Calculated properties

HSE06 predicts that tin(II) thiocyanate (#2) has an electron complexity factor (HSE06) of 1.4, a HSE06 electron effective mass along the lightest direction of 0.75 m_0, a m_e* (HSE06, heaviest direction) of 5.28 m_0, a HSE06 minimum direct CB1–CB2 splitting near the CBM of 0.52 eV, an assured Fermi surface complexity factor for electrons from HSE06 of 1.4 and an assured DOS mass m_d* for electrons from HSE06 of 1.79 m_0.

HSE06 predicts that kesterite-type CZTS has an electron complexity factor (HSE06) of 0.9, a HSE06 electron effective mass along the lightest direction of 0.20 m_0, a m_e* (HSE06, heaviest direction) of 0.20 m_0, a HSE06 minimum direct CB1–CB2 splitting near the CBM of 1.56 eV, an assured Fermi surface complexity factor for electrons from HSE06 of 0.9 and an assured DOS mass m_d* for electrons from HSE06 of 0.19 m_0.

HSE06 predicts that O5 Sr2 Zn3 (#71) has an electron complexity factor (HSE06) of 1, a HSE06 electron effective mass along the lightest direction of 0.33 m_0, a m_e* (HSE06, heaviest direction) of 0.38 m_0, a HSE06 minimum direct CB1–CB2 splitting near the CBM of 2.56 eV, an assured Fermi surface complexity factor for electrons from HSE06 of 1 and an assured DOS mass m_d* for electrons from HSE06 of 0.34 m_0.

HSE06 gives ilmenite-type calcium stannate an electron complexity factor (HSE06) of 1, a HSE06 electron effective mass along the lightest direction of 0.36 m_0, a m_e* (HSE06, heaviest direction) of 0.45 m_0, an assured Fermi surface complexity factor for electrons from HSE06 of 1, an assured DOS mass m_d* for electrons from HSE06 of 0.38 m_0 and a minimum direct CB1–CB2 splitting near the CBM (HSE06, up to 5 eV) of 3.45 eV.